Compound  Symmetry  Functional  Result
hexagonal Cr₃N  P6₃22, hexagonal  r2SCAN meta-GGA  calculated density 7.055 g/cm³; average nearest-neighbor distance 1.903 angstrom; a-axis lattice constant 4.634 angstrom; cell length c 4.303 angstrom; Cr-site bond length averaged over the 2 nearest neighbours 1.903 angstrom
orthorhombic Nb₄CN₃  Pmm2, orthorhombic  MACE-MPA-0 (machine-learned potential)  bulk modulus B 352 GPa